Simulation summary

[r2SCAN+rVV10] Cs2TeO4 [Pnma], (102) surface: surface energy = 0.32 J/m²
[r2SCAN+rVV10] Ga7Te10 [#155], (11-20) slab: surface energy = 0.31 J/m²
[r2SCAN meta-GGA] Zr2PS [R3m], (01-18) surface: surface energy = 1.00 J/m²
[r2SCAN meta-GGA] TiVW2 [#71], (114) slab: surface energy = 3.03 J/m²
[r2SCAN+rVV10] Lu6FeBi2 [#189], (21-30) slab: surface energy = 1.17 J/m²
[r2SCAN+rVV10] As3Se2 [#166], (11-23) slab (remark: perhaps lowered by a distortion): surface energy = 0.26 J/m²
[r2SCAN meta-GGA] Mg3Ag2Ga9 [#71], (013) slab: surface energy = 0.70 J/m²
[r2SCAN meta-GGA] BaY4Si5O17 [#11], (011) slab: surface energy = 1.32 J/m²
[r2SCAN meta-GGA] Al2Ti5N3 [#166], (01-18) slab: surface energy = 2.06 J/m²
[r2SCAN meta-GGA] Mg2ZnSeS2 [Cmc21], (310) surface: surface energy = 0.53 J/m²
[r2SCAN+D4] Pt3Se4 [#12], (001) slab: surface energy = 0.20 J/m²
[r2SCAN meta-GGA] Sc3ZrO [#123], (111) slab: surface energy = 1.26 J/m²
[r2SCAN meta-GGA] TlLaF4 [#62], (001) slab: surface energy = 0.17 J/m²
[r2SCAN meta-GGA] HfMoN2 [#62], (111) slab: surface energy = 2.08 J/m²
[r2SCAN+rVV10] Li2CuSb [#216], (331) slab (remark: may be polar): surface energy = 0.74 J/m²
[r2SCAN meta-GGA] Li2Ca2Cu15 [R-3m], (0001) surface: surface energy = 1.29 J/m²
[r2SCAN meta-GGA] Cu12Al3Si [#123], (113) slab: surface energy = 1.53 J/m²
[r2SCAN meta-GGA] CaAl2Si2-type BaCd2As2, (10-11) slab: surface energy = 0.40 J/m²
[r2SCAN meta-GGA] Ni(BF4)F [#15], (110) slab: surface energy = 0.29 J/m²
[r2SCAN meta-GGA] ThBi [Pm-3m], (321) surface: surface energy = 0.73 J/m²
[r2SCAN meta-GGA] La6WO12 [R-3], (3-1-21) surface: surface energy = 0.71 J/m²
[r2SCAN meta-GGA] SrGa12O19 [#186], (10-10) slab: surface energy = 1.72 J/m²
[r2SCAN meta-GGA] Ag2HgGeSeS3 [Pmn21], (230) surface (remark: perhaps lowered by a distortion): surface energy = 0.23 J/m²
[r2SCAN meta-GGA] cubic BaTiO3 [Pm-3m], (211) surface (remark: may be polar): surface energy = 2.18 J/m²